{"formula": "AlH(CH3)* → AlH* + CH3* on Al-terminated θ-CuAl2(001)", "xc": "rev-vdW-DF2", "breaking Al-C bond distance at the TS [Å]": 2.48, "imaginary frequency of the transition state (magnitude, rigid slab) [cm-1]": 88, "net charge on the adsorbate at the saddle point (Bader partitioning) [e]": -0.74, "ZPVE correction to the forward barrier height [eV]": -0.03}
{"formula": "splitting of Al(C2H5)Cl2* into AlCl2* + C2H5* on the mixed aluminum/rhodium-terminated RhAl(110) surface", "xc": "rev-vdW-DF2", "breaking Al-C bond distance at the TS [Å]": 2.85, "imaginary frequency of the transition state (magnitude, rigid slab) [cm-1]": 70, "net charge on the adsorbate at the saddle point (Bader partitioning) [e]": 0.15, "ZPVE correction to the forward barrier height [eV]": -0.02}
{"formula": "reaction Al(C2H5)(Cp)* → Al(Cp)* + C2H5* on Al-terminated Al3Ti(110)", "xc": "rev-vdW-DF2", "remark": "the saddle has no imaginary mode on a rigid slab", "breaking Al-C bond distance at the TS [Å]": 2.48, "net charge on the adsorbate at the saddle point (Bader partitioning) [e]": -0.85, "ZPVE correction to the forward barrier height [eV]": -0.02}
{"formula": "reaction Al(C2H5)(Cp)* → Al(Cp)* + C2H5* on Al/Sc-terminated Al3Sc(111)", "xc": "rev-vdW-DF2", "breaking Al-C bond distance at the TS [Å]": 2.64, "imaginary frequency of the transition state (magnitude, rigid slab) [cm-1]": 131, "net charge on the adsorbate at the saddle point (Bader partitioning) [e]": -0.79, "ZPVE correction to the forward barrier height [eV]": 0.00}
{"formula": "reaction AlCpCl2* → AlCl2* + (Cp)* on Al/Ni-terminated NiAl(110)", "xc": "rev-vdW-DF2", "breaking Al-C bond distance at the TS [Å]": 2.75, "imaginary frequency of the transition state (magnitude, rigid slab) [cm-1]": 44, "net charge on the adsorbate at the saddle point (Bader partitioning) [e]": -0.60, "ZPVE correction to the forward barrier height [eV]": -0.04}
{"formula": "reaction Al(CH3CH(CH2)CH3)3Cl* + CoCl* → Al(CH3CH(CH2)CH3)2Cl* + Co(CH3CH(CH2)CH3)Cl* on Al/Co-terminated CoAl(110)", "xc": "rev-vdW-DF2", "remark": "further bonds break past the saddle", "breaking Al-C bond distance at the TS [Å]": 2.29, "C–Co distance in the transition state, forming bond [Å]": 2.18, "imaginary frequency of the transition state (magnitude, rigid slab) [cm-1]": 397, "net charge on the adsorbate at the saddle point (Bader partitioning) [e]": -0.97, "ZPVE correction to the forward barrier height [eV]": 0.01}
{"formula": "elementary step Al(CH3)F2* + * → AlF2* + CH3* on Al-terminated Al3Ta(110)", "xc": "rev-vdW-DF2", "breaking Al-C bond distance at the TS [Å]": 3.13, "imaginary frequency of the transition state (magnitude, rigid slab) [cm-1]": 54, "net charge on the adsorbate at the saddle point (Bader partitioning) [e]": -1.20, "ZPVE correction to the forward barrier height [eV]": -0.02}
{"formula": "the reaction Al(CH3)3Cl* → Al(CH3)2Cl* + CH3* on Al-terminated γ-TiAl(110)", "xc": "rev-vdW-DF2", "breaking Al-C bond distance at the TS [Å]": 2.23, "imaginary frequency of the transition state (magnitude, rigid slab) [cm-1]": 49, "net charge on the adsorbate at the saddle point (Bader partitioning) [e]": -0.99, "ZPVE correction to the forward barrier height [eV]": 0.00}
{"formula": "reaction AlCpCl2* → AlCl2* + (Cp)* on Al-terminated RuAl(100)", "xc": "rev-vdW-DF2", "remark": "the saddle has no imaginary mode on a rigid slab; close to its periodic image, so may depend on the cell's size; the saddle is mainly another motion than the bond's breaking", "breaking Al-C bond distance at the TS [Å]": 3.03, "net charge on the adsorbate at the saddle point (Bader partitioning) [e]": -2.02, "ZPVE correction to the forward barrier height [eV]": -0.07}
{"formula": "Al–CH3CH(CH2)CH3 bond cleavage, Al(CH3CH(CH2)CH3)* → Al* + CH3CH(CH2)CH3*, on Al/Ir-terminated IrAl (110)", "xc": "rev-vdW-DF2", "remark": "a much lower path may exist", "breaking Al-C bond distance at the TS [Å]": 3.03, "imaginary frequency of the transition state (magnitude, rigid slab) [cm-1]": 43, "net charge on the adsorbate at the saddle point (Bader partitioning) [e]": 0.59, "ZPVE correction to the forward barrier height [eV]": -0.07}